Calculated properties

r2SCAN gives RhCd3Cu4 (I4/mmm) a bulk modulus of 120 GPa.
LDA gives Ni3Li (No. 25) a bulk modulus of 171 GPa.
PET-OMat-S (machine-learned potential) gives Sc3Ag2Hg (No. 123) a bulk modulus of 77 GPa.
MEAM (force field) gives Cr5Mn (No. 65) a bulk modulus of 184 GPa.
r2SCAN gives Hf3VFe4 (No. 123) (remark: doubtful) a bulk modulus of 124 GPa.
PBEsol gives WMoAuAl5 (Pmm2) a bulk modulus of 163 GPa.
LDA gives Ca8Pd (Fm-3m) a bulk modulus of 26 GPa.
PBEsol predicts that Ti3Nb2Cr2 (No. 12) has a bulk modulus of 164 GPa.
r2SCAN predicts that Sc3As2Te (No. 164) has a bulk modulus of 82 GPa.
PET-OMat-S (machine-learned potential) predicts that Hf4PbC2Se (No. 187) has a bulk modulus of 137 GPa.
r2SCAN gives MgTi2C (No. 160) a bulk modulus of 102 GPa.
PBEsol gives CaAu5Si2 (No. 71) a bulk modulus of 117 GPa.